Q: What does r2SCAN+rVV10 with HSE06 band edges give for P63/mcm Ti5Si3(10-11) on R-3m NaInSe2(01-12) (remark: this method failed a lab check: a barrier's change between two metals on one substrate)?
A: The φ_Bn is 0.18 eV and the φ_Bp is 1.60 eV.